monoclinic Pb₂Sn₃HgSe₆ in #8, keeping the Pb₂Sn₃HgS₆ lattice
functional: HSE06
theoretical E_g: 0.18 eV

hexagonal NdHI₂ in #194
functional: HSE06+D3(BJ)
remark: doubtful: the cells may be in different spin or electronic states, so their differences needn't come from the stated change
theoretical E_g: 2.90 eV

Rb2Na2HgAs2 in R-3m, on the lattice of K2Na2HgAs2
functional: LDA
remark: without LO-TO splitting
top zone-centre optical mode: 283 1/cm

cubic NiAgGaAl in #216
functional: GAM
remark: without LO-TO splitting
top zone-centre optical mode: 271 1/cm

cubic barium difluoride, biaxial ε_∥ = -0.8%, (110) plane
functional: G0W0+BSE
E_b^exc of the direct-exciton ground state: 1.248 eV
lowest optically allowed excitonic transition energy: 8.695 eV
index of refraction at 589 nm (excitons included): 1.580
lab value: unstrained BaF2 (CaF2 structure, Fm-3m): refractive index 1.474 (at 589 nm)

tetragonal YAgF₄ in #123, keeping the LaAgF₄ lattice
functional: HSE06
theoretical minimum direct band gap: 4.735 eV
median photon energy of the optical transitions: 13.09 eV

orthorhombic aluminium tetraoxycarbide in #36
functional: r2SCAN+D4
theoretical E_g: 4.34 eV

NaLi2BrI2 in I4/mmm, at 3 GPa
functional: AM05
remark: without LO-TO splitting
top zone-centre optical mode: 212 1/cm

tetragonal Na₂HgSiS₄ in #121, under uniaxial strain of -4.5% in the [110] direction
functional: PBEsol
lowest optical-branch frequency at the BZ center (negative for an imaginary mode): 37.35 1/cm

monoclinic niobium diphosphide in #12
functional: PBEsol
remark: without LO-TO splitting
top zone-centre optical mode: 436 1/cm

monoclinic MgZn₂SSe₂ in #8
functional: WC
remark: doubtful: it includes the strain energy of another functional's geometry
formation energy: -0.91 eV atom⁻¹

orthorhombic Nb₂PdSi₂ in #71, under uniaxial strain of -0.75% in the [100] direction
functional: HSE12s
average DOS within approximately ±0.2 eV of the Fermi level: 0.234 states/eV per atom
strain energy per atom: 0.719 meV per atom
uniaxial stress σ (positive in tension): -1.932 GPa

monoclinic Hf₂TaWS₄Se₄ in #12
functional: HSE06+D3(BJ)
cell volume per atom: 20.1 Å^3/atom

zinc orthosilicate phase III
functional: HSE06+BSE
index of refraction at 589 nm (excitons included): 1.790
lab value: Zn2SiO4 (willemite, R-3): refractive index 1.7 (at 589 nm)

hexagonal TaSnSe₂ in #187, under uniaxial strain of -0.75% in the [1-100] direction
functional: r²SCAN
cell volume per atom: 23.5 Å^3/atom

RhPt2Zn in C2/m
functional: HSEsol
cell volume per atom: 13.9 Å^3/atom